Computed values

At the LAK on r²SCAN geometries level, an O atom (bonded to 2 In, 1 Ga and 1 Zn; 2.93 Å from the defect) at an O vacancy holding one H (charge -1; as H on metal; the missing O was bonded to 1 In, 1 Ga and 2 Zn; nearest metals Zn at 2.1 Å, In at 2.3 Å, Zn at 2.3 Å, Ga at 2.5 Å and Ga at 3.4 Å) in amorphous mixed oxide of indium, gallium and zinc in the atomic proportions 1:1:2 (remark: such values missed their lab check; a learned potential made the glass; metals trap two of the electrons, and in HSE06 such forms are almost never as stable as charge +1; includes a lasting rearrangement of the glass) shows an electric quadrupole coupling constant C_Q of the O-17 nucleus of -3.67 MHz. According to r2SCAN, an O atom (bonded to 1 In, 1 Ga and 2 Zn; 2.79 Å from the defect) at an O vacancy (charge +2; the missing O was bonded to 1 In and 3 Zn; nearest metals Zn at 2.2 Å, In at 2.3 Å, Zn at 2.5 Å, Zn at 2.5 Å and Zn at 3.4 Å) in amorphous In-Ga-Zn oxide (In:Ga:Zn = 3:1:2) (remark: such values missed their lab check; a learned potential made the glass) has an electric quadrupole coupling constant C_Q of the O-17 nucleus of 2.34 MHz and a quadrupolar asymmetry parameter ηQ of 0.55. At the HSE06 on r²SCAN geometries level, an O atom (bonded to 3 In; to 4 In without the defect; 1.84 Å from the defect) at interstitial H (charge +1; as a hydroxyl; nearest metals In at 2.6 Å, In at 2.7 Å, In at 2.8 Å, In at 2.9 Å and In at 3.0 Å) in amorphous In-Ga oxide (In:Ga = 3:1) (remark: such values missed their lab check; a learned potential made the glass; includes a lasting rearrangement of the glass) shows an electric quadrupole coupling constant C_Q of the O-17 nucleus of 4.59 MHz. At the r²SCAN with semicore states level, an O atom (bonded to 4 In at 2.13 to 2.38 Å) in amorphous mixed oxide of indium, gallium and zinc in the atomic proportions 2:1:1 (defect-free, melt-quenched sample 7) (remark: such values missed their lab check; a learned potential made the glass; the sign means little, as η is near 1) shows an electric quadrupole coupling constant C_Q of the O-17 nucleus of 0.86 MHz.